Calculated properties

- Ti4TaPt5 in P4/mmm: r2SCAN energy of formation -0.93 eV/atom
- CoRh₂Ir₈ in No. 12: r2SCAN energy of formation 0.00 eV/atom
- Ga2SeS2 in Cc: r2SCAN energy of formation -0.77 eV/atom
- MgAg₃Zn₃ in No. 176: r2SCAN energy of formation -0.08 eV/atom
- CuMgMn₃O₈ in No. 12: r²SCAN+U energy of formation -1.84 eV/atom
- Ce2Cr2Si2C in C2/m: r2SCAN energy of formation -0.49 eV/atom
- Sr₃Ce₂ThN₆ in No. 12: r2SCAN energy of formation -1.44 eV/atom
- SrRhH₅ in No. 57: r2SCAN energy of formation -0.53 eV/atom